DFT results

Ba3IrO6 (space group C2/m, no. 12), (010) surface plane, 12.0 Å film by HISS (remark: not the ground state) → net magnetization 0.30 Bohr magnetons per atom
TiInAl2N4 (space group Pm, no. 6) by DFT (LDA) → net magnetization 0.07 Bohr magnetons per atom
Sr3EuMg4Bi8 (space group Amm2) by DFT-PBEsol → net magnetization 0.43 Bohr magnetons per atom
Co5InAl4 (space group P4/mmm), (110) surface, 4.0 Å film by BEEF-vdW → net magnetization 0.42 Bohr magnetons per atom
CoNi2Cu3 (space group Pm, no. 6) by DFT-PBEsol → net magnetization 0.39 Bohr magnetons per atom
NbMn2S6 (space group C2/m) by DFT (LDA) → net magnetization 0.55 Bohr magnetons per atom
Pd4Ni5 (space group I4/mmm, no. 139) by vdW-DF-cx → net magnetization 0.52 Bohr magnetons per atom
AmAs (space group Fm-3m, no. 225) by DFT-HSE06 → net magnetization 3.02 Bohr magnetons per atom
Mn2Cr6Co (space group Immm, no. 71) by DFT-PBEsol → net magnetization 0.29 Bohr magnetons per atom
GdAu2Si2 (space group I4/mmm, no. 139) by BEEF-vdW → net magnetization 1.38 Bohr magnetons per atom
MnSn (space group P6/mmm, no. 191), (10-10) surface plane, 7.7 Å film by DFT-r2SCAN → net magnetization 1.73 Bohr magnetons per atom
CoPt3Ni3 (space group R3m, no. 160), (11-20) surface plane, 5.3 Å film by DFT-PBEsol → net magnetization 0.74 Bohr magnetons per atom